Mn2Rh9Ni (space group P4/mmm, #123), Co_Ni defect, 1 out of 4 by N12 (remark: doubtful) → density of states N(E) averaged over approximately E_F ± 0.4 eV 1.391 states/eV per atom, spin polarization ratio near the Fermi energy 26.99 %, M_tot per cell 15.08 μ_B, largest local magnetic moment (spin contribution) 2.834 μ_B